[HSE06 hybrid DFT] (110) silicon with a SiO2 overlayer, Si dangling bond (backed by three Si, a centre of the Pb family) near the interface, 0.8 Å into the Si from interface 2 (remark: one site in one model; one charge is only metastable; this method failed its lab check): ε(0/-1) − E_VBM, Si = 1.14 eV